When trigonal Sc₂S (space group No. 164) is calculated with GGA-PBEsol, the mean atomic volume is 20 A^3/atom. When MgCd3Hg2S6 (space group P3m1) is calculated with HSE, the mean atomic volume is 25 A^3/atom.